First-principles data

Compound & Space group & System & Functional & Remark & Result \\
\hline
MoReS4 & P-6m2, no. 187 & - & LDA & - & density of states within about 0.2 eV of the Fermi level 0.565 states/eV per atom \\
CsCl-type TmCd & Pm-3m & - & LDA & - & density of states within about 0.2 eV of the Fermi level 5.535 states/eV per atom; mean Fermi velocity 0.713 10⁵ m/s; spin polarisation near the Fermi level -88.40 %; largest spin moment on one atom 1.233 μB \\
WP2 & C2/m & +4.5% shear strain between [010] and [001] & r2SCAN+SOC & - & density of states within about 0.2 eV of the Fermi level 0.244 states/eV per atom \\
TaNbN2 & P-6m2, no. 187 & +4.5% uniaxial strain along [11-20] & PBE & - & density of states within about 0.2 eV of the Fermi level 0.072 states/eV per atom \\
WNi & P4/mmm, no. 123 & +1.6% biaxial strain in the (001) plane & r2SCAN & - & density of states within about 0.2 eV of the Fermi level 0.819 states/eV per atom; mean Fermi velocity 4.249 10⁵ m/s; mean in-plane stress, positive in tension 6.517 GPa \\
CuTe & - & freestanding sheet & r2SCAN & - & density of states within about 0.2 eV of the Fermi level 0.333 states/eV per atom \\
SrCd & Pm-3m & - & PBE & - & density of states within about 0.2 eV of the Fermi level 0.744 states/eV per atom; mean Fermi velocity 5.574 10⁵ m/s; Drude plasma energy (mean over directions) 4.813 eV; resistivity times mean free path, ρλ (mean over directions) 14.80 10⁻¹⁶ Ω m² \\
AuSn2Sb2 & Aea2 & - & optB88-vdW & doubtful & density of states within about 0.2 eV of the Fermi level 0.494 states/eV per atom \\
PdNiSi2 & P2_1/m, no. 11 & +3% biaxial strain in the (001) plane & PBE & - & density of states within about 0.2 eV of the Fermi level 0.301 states/eV per atom; energy relative to the unstrained cell 16.36 meV/atom; mean in-plane stress, positive in tension 5.880 GPa \\
Ni4InGa & P-6m2, no. 187 & - & LDA & doubtful & density of states within about 0.2 eV of the Fermi level 0.511 states/eV per atom \\
NbWS4 & P-6m2, no. 187 & -0.8% biaxial strain in the (0001) plane & rev-vdW-DF2 & - & density of states within about 0.2 eV of the Fermi level 0.426 states/eV per atom; energy relative to the unstrained cell 2.154 meV/atom; mean in-plane stress, positive in tension -2.188 GPa \\
Hf3C2 & P6_3/mmc, no. 194 & - & PBEsol & - & density of states within about 0.2 eV of the Fermi level 0.250 states/eV per atom \\
RuIr & P4/mmm, no. 123 & +2.25% shear strain between [001] and [110] & PBEsol & - & density of states within about 0.2 eV of the Fermi level 0.886 states/eV per atom; mean Fermi velocity 6.931 10⁵ m/s; energy relative to the unstrained cell 6.624 meV/atom; shear stress 6.823 GPa \\
NaAg2 & Fd-3m, no. 227 & - & PBEsol & - & density of states within about 0.2 eV of the Fermi level 0.270 states/eV per atom \\
westerveldite (FeAs) & - & - & PBE & doubtful & density of states within about 0.2 eV of the Fermi level 0.299 states/eV per atom \\
Rh2Sb & Fm-3m & - & LDA & - & density of states within about 0.2 eV of the Fermi level 0.423 states/eV per atom; mean Fermi velocity 6.963 10⁵ m/s \\